Simulation summary

LDA run on Hf₃V₂S₁₀ in C2/m, No. 12, two-dimensional crystal, 1L finished: net spin moment = 0.13 Bohr magnetons per atom
HSEsol run on ordered In₀.₃₇₅Ga₀.₆₂₅Se in P3m1, No. 156, neutral V_Se (site 8 of 8), 64 atoms per supercell finished: calculated maximum bandgap in the neighbourhood of the Fermi energy = 0.877 eV, calculated occupied-unoccupied gap = 0.877 eV
PBEsol run on Ni₄Cu₅ in I4/mmm, No. 139 finished: speed of sound (shear waves, polycrystal) = 2.818 km/s, θD from the mean sound velocity = 425.1 K
PET-OMat-S (machine-learned potential) run on (110) Mg₄RhNi surface in P4/mmm, No. 123, 4.4 Å thick layer finished: surface energy = 1.08 J/m2
PBEsol run on Fe₅Pt₂Pd₂Ni in P4mm, No. 99 finished: lowest optical-branch frequency at the BZ center (negative for an imaginary mode) = 53.60 cm-1
r2SCAN run on CuAgZnSiSe₂Te₂ in C2, No. 5 finished: enthalpy of mixing ΔH_mix from the Fmm2 end members Cu₂ZnSiSe₂Te₂ and Ag₂ZnSiSe₂Te₂ = 5.719 meV/atom
SCAN+rVV10 run on SrCaNCl in R3m, No. 160 (remark: doubtful: it includes the strain energy of another functional's geometry) finished: formation energy per atom = -1.81 eV/atom
r2SCAN run on Mg₃Cd₂Zn₂O₇ in Cm, No. 8, neutral V_Mg (site 1 of 3), 42 atoms per supercell finished: M_tot per cell = 2 Bohr magnetons, largest local spin magnetic moment μ_spin = 0.421 Bohr magnetons
r2SCAN+D3(BJ)-ATM run on CsPdO6I in P312 finished: average volume per atom = 17.4 A^3/atom
HSE06 run on Z-phase TaCrN in P4/nmm finished: mean density of states in a window of roughly ±0.2 eV centred on EF = 0.251 states/eV per atom
LDA run on (110) Ca₅Ag surface in P4/mmm, No. 123, 10.6 Å thick layer finished: WF = 1.88 eV
PET-OMAD-S (machine-learned potential) run on (110) Al surface in I4/mmm, No. 139, 10.0 Å thick layer (remark: doubtful) finished: surface energy = 1.07 J/m2; vs experiment: Al (phase not stated): mean surface energy 1.08 J/m² (at melting point)